Calculated properties

## Zr4AlC2Sb(11-20) surface (P-6m2), film thickness 5.0 Å
SOGGA results
WF: 3.62 eV